- orthorhombic ordered Sn₀.₇₅Si₀.₂₅O₂ (Cmmm), neutral Oᵢ, 24-atom cell: PBEsol largest displacement of a host atom 0.896 Å
- monoclinic PtCu₂(100) surface (C2/m), 4.0 Å film: PBE E_vac − EF 4.9 eV
- tetragonal Ag₂NiSn(100) surface (P4/nmm), 4.2 Å film: LDA E_vac − EF 4.6 eV
- Li3PS4 (I-42m), neutral P-on-S antisite, 32-atom cell: r2SCAN largest displacement of a host atom 0.147 Å
- rhombohedral ScInO₃ (R32), Hg_In, 1 in 8: PBE substitution energy E_sub 4.6 eV
- tetragonal Si₂CGe(110) surface (I-42d), 3.5 Å film: HSE03 electron affinity χ 4.1 eV
- B2NP (R3m), (11-20) surface, 5.8 Å film: PBEsol ionisation energy 5.4 eV
- trigonal molybdenum mononitride (P31c): LDA electronic DOS in a window of about ±0.4 eV centered on the Fermi energy 0.396 states/eV per atom